Computed values

## 2H-MoS2 [P6_3/mmc, No. 194], Ta_{Mo}-H_{i} pair, 2H polytype, at the measured lattice, charge 0, C2v symmetry, atom: the defect's H, with 2 Mo and 1 Ta as neighbours
DFT-r2SCAN results
single-atom (Einstein) wavenumber (stiffest axis, with all other atoms held): 1559 cm-1
single-atom (Einstein) wavenumber (middle axis, with all other atoms held): 1527 cm-1
single-atom (Einstein) wavenumber (softest axis, with all other atoms held): 706 cm-1

## tetragonal rutile SnO2, Zn_{Sn}-H_{i} pair, charge -1, C1 symmetry, atom: the defect's H, with 1 O as neighbours
DFT-r2SCAN results
single-atom (Einstein) wavenumber (stiffest axis, with all other atoms held): 3309 cm-1
single-atom (Einstein) wavenumber (middle axis, with all other atoms held): 1085 cm-1
single-atom (Einstein) wavenumber (softest axis, with all other atoms held): 698 cm-1

## Ge, B_{Ge}-Si_{Ge} pair, at the measured lattice, charge -1, C3v symmetry, atom: the defect's Si, with 1 B and 3 Ge as neighbours
DFT-r2SCAN results
single-atom (Einstein) wavenumber (stiffest axis, with all other atoms held): 354 cm-1
single-atom (Einstein) wavenumber (middle axis, with all other atoms held): 332 cm-1
single-atom (Einstein) wavenumber (softest axis, with all other atoms held): 332 cm-1

## diamond (C), O_{C}-Sn_{C} pair, charge 0, Cs symmetry, atom: the defect's O, with 2 C and 1 Sn as neighbours
PBEsol at r2SCAN's lattice results
single-atom (Einstein) wavenumber (stiffest axis, with all other atoms held): 899 cm-1